{"compound": "cubic BZO", "method": "DFT (LDA)", "mean clamped-ion dielectric constant": 4.922, "directionally averaged long-wavelength refractive index": 2.219, "optical anisotropy Δn (n_e − n_o)": 0.000, "observed": "electronic permittivity 4"}
{"compound": "BaY2O4", "space_group": "Fd-3m", "method": "r2SCAN+D3(BJ)", "mean clamped-ion dielectric constant": 3.657, "directionally averaged long-wavelength refractive index": 1.912, "optical anisotropy Δn (n_e − n_o)": 0.000}